Compound & Symmetry & System & Method & Remark & Result \\
\hline
HfTaV4 & R-3m, #166 & - & DFT (r2SCAN) & doubtful & average DOS within approximately ±0.4 eV of the Fermi level 1.438 states/eV per atom \\
ZrPtS2Se2 & P3m1, #156 & neutral Se on the S site (next to 3 Zr), supercell of 24 atoms & rev-vdW-DF2 & - & average DOS within approximately ±0.4 eV of the Fermi level 0.145 states/eV per atom \\
Zr2CuSe4 & I41/amd, #141 & - & GFN1-xTB (tight binding) & - & average DOS within approximately ±0.4 eV of the Fermi level 0.863 states/eV per atom \\
BaTa3O6 & Cm & neutral Ta vacancy, 30-atom cell & DFT-PBE & - & average DOS within approximately ±0.4 eV of the Fermi level 0.310 states/eV per atom \\
La2ScTiO6 & I4/m, #87 & - & DFT (r2SCAN) & - & average DOS within approximately ±0.4 eV of the Fermi level 0.291 states/eV per atom; electron spin polarization in an energy window around EF 78.06 %; largest on-site spin moment 0.508 Bohr magnetons \\
WIrO4 & P21/c, #14 & - & DFT-PBEsol & doubtful & average DOS within approximately ±0.4 eV of the Fermi level 0.478 states/eV per atom \\
bcc Mo & - & - & DFT (LDA) & - & average DOS within approximately ±0.4 eV of the Fermi level 0.664 states/eV per atom \\
Al4HfZrC5 & R3m, #160 & - & DFT-PBEsol & - & average DOS within approximately ±0.4 eV of the Fermi level 0.159 states/eV per atom \\
NiAs-type NiS & - & - & DFT-PBE & - & average DOS within approximately ±0.4 eV of the Fermi level 0.755 states/eV per atom \\
ordered W0.75Mo0.25Si2 & C2/m, #12 & neutral vacant W site (site 1 of 2), supercell of 36 atoms & r²SCAN+SOC & - & average DOS within approximately ±0.4 eV of the Fermi level 0.092 states/eV per atom \\
WVSe2Te2 & P-6m2, #187 & - & DFT-PBE & - & average DOS within approximately ±0.4 eV of the Fermi level 0.262 states/eV per atom; electron spin polarization in an energy window around EF -30.15 %; largest on-site spin moment 1.370 Bohr magnetons \\
Mo6C5 & C2/m & - & DFT (r2SCAN) & - & average DOS within approximately ±0.4 eV of the Fermi level 0.565 states/eV per atom \\
RbAgF3 & I4/mcm, #140 & Cs atom occupying a Rb lattice site, 1 in every 6 substituted & DFT-PBEsol & - & average DOS within approximately ±0.4 eV of the Fermi level 0.264 states/eV per atom \\
NiAs-type PtBi & P63/mmc & neutral Pt vacancy, 32-atom cell & DFT (LDA) & - & average DOS within approximately ±0.4 eV of the Fermi level 0.464 states/eV per atom \\
La2SnS5 & Pbam, #55 & Ga atom occupying a Sn lattice site, 1 in every 4 substituted & DFT (r2SCAN) & doubtful & average DOS within approximately ±0.4 eV of the Fermi level 0.143 states/eV per atom \\
ordered LiAgSnSb0.5As1.5 & Fmm2, #42 & - & DFT-PBE & - & average DOS within approximately ±0.4 eV of the Fermi level 0.194 states/eV per atom; LiAgSnSb2–LiAgSnAs2 mixing energy (P-4m2 endmembers as reference) 4.893 meV/atom \\